Formula  Space group  Case  Method  Remark  Result
a-InGaZnO (In:Ga:Zn = 1:3:2)  -  O atom (bonded to 1 In and 2 Ga; 3.76 Å from the defect) at interstitial H (charge +1; as a hydroxyl; nearest metals Ga at 2.4 Å, Zn at 2.6 Å, Ga at 2.7 Å, Ga at 2.9 Å and Zn at 3.0 Å)  DFT-r2SCAN  such values missed their lab check; a learned potential made the glass  quadrupole coupling C_Q of ¹⁷O 5.66 MHz; field-gradient asymmetry η 0.46
hydroxylated (-111) surface of monoclinic HfO2 with 2.3 terminal OH/nm² and 2.3 bridging OH/nm²  -  band of the O-H stretch of hydrogen-bonded OH bonded to two Hf (2 modes per cell) at the reacting site before the step O-H* + SiCl4 → O-SiCl3* + HCl, simulation cell of 1.3 nm²  r²SCAN+rVV10  such values missed their lab check in r2SCAN+rVV10; rough for a hydrogen-bonded group  anharmonic wavenumber (Morse estimate) 2811 cm-1
adsorbate-free wurtzite-structure ZnO(10-10)  -  ordered monolayer of the phosphonic acid C6H7O3P (R-PO(OH)2 → RPO3H* + H*, R = phenyl, H* on a surface anion), 2-molecule cell, 3.98 molecules/nm²  rev-vdW-DF2  protons moved, so the layer isn't quite the equation's product  mean number of bonds to the surface 2 per molecule; mean bond length from the molecule's O to the surface's Zn 2.03 Å
anatase TiO2  I41/amd  N on O's site, net spin 0 μB at charge +5 and 1 μB at charge +4  HSE06 + one-dimensional multiphonon theory  it has rearranged away from the named sites; one charge is never the lowest (negative U); from an extrapolated curve; other routes probably dominate; such values missed their lab check badly, and real capture can be far faster  direct multiphonon capture cross-section at 300 K (electron capture at charge +5) 9.3e-15 cm²; direct multiphonon capture cross-section at 150 K (electron capture at charge +5) 2.1e-14 cm²; direct multiphonon capture cross-section at 450 K (electron capture at charge +5) 5.5e-15 cm²; direct multiphonon capture coefficient at 300 K (electron capture at charge +5) 1.2e-07 cm³/s; activation energy of the capture cross-section near 300 K (electron capture at charge +5) -0.03 eV
cobalt (Co)  No. 194  constant hydrostatic P = −2 GPa, (0001)[1-100] shear, other σ_ij relaxed, stress and strain referenced to the state under P alone  DFT-PBEsol  not checked against measurements  ideal shear strength (first peak of the true stress) 7.61 GPa; engineering shear strain at the peak stress 9.3 %
HCOOH adsorbed on Ir(111) with a precoverage of 2.9 CH2CHCH2 nm⁻²  -  A = 1.03 nm²  optB88-vdW//rev-vdW-DF2  the same calculation in rev-vdW-DF2 missed its lab check on clean surfaces  adsorption energy (negative if bound) -0.68 eV; change in adsorption energy from the clean surface (positive if weaker) 0.07 eV
conversion of adsorbed CH3CH2I to adsorbed C2H5 plus adsorbed iodine on Ru(0001) covered beforehand by 1.3 DMPD per nm²  -  1.59 nm² cell, dmpd: 2,4-dimethylpentadienyl  RPBE//rev-vdW-DF2  further bonds break past the saddle  activation barrier from the adsorbed reactant 0.24 eV; reverse activation barrier from the separately adsorbed products 1.47 eV
a-LaAlO3  -  reaction Al-O + HCl → Al-Cl + H-O of one molecule with one Al-O bond, attack at Al with 4 O nearest neighbors, breaking a typical 1.79 Å bond to O, which has 2 Al and 1 La neighbors and bond angles of 93° and 126° with that bond  r²SCAN+rVV10  this method missed its lab check on reaction energies; a learned potential made the glass; other bonds change too; the search is unsure in glasses with a metal; the molecule falls apart with no barrier; the attacked bond doesn't fully break  free energy of reaction (each gas at 1 bar, 25 °C) 1.41 eV; free energy of reaction (each gas at 1 bar, 400 °C) 2.02 eV; free energy of reaction (each gas at 1 bar, 900 °C) 2.80 eV